Computed values

DFT (r2SCAN) run on cubic Lu4O (Pm-3m, no. 221) finished: density of states within about 0.2 eV of the Fermi level = 1.266 states/eV per atom
optB88-vdW run on hexagonal VCrIr3Mn3 (P-6m2, no. 187) finished: density of states within about 0.2 eV of the Fermi level = 1.373 states/eV per atom
AM05 run on tetragonal Sr2BiBr2 (I4/mmm, no. 139) (remark: doubtful) finished: density of states within about 0.2 eV of the Fermi level = 0.587 states/eV per atom
DFT (PBEsol) run on Bf-TiB finished: density of states within about 0.2 eV of the Fermi level = 0.536 states/eV per atom, mean Fermi velocity = 3.692 10⁵ m/s, shear modulus (Hill average) = 199.4 GPa, Young's modulus (Hill average) = 458.3 GPa, Poisson's ratio (Hill average) = 0.149, longitudinal speed of sound in a polycrystal = 10.16 km/s [experiment: TiB (phase not stated): Young's modulus = 371 GPa (reinforcing phase in titanium alloy)]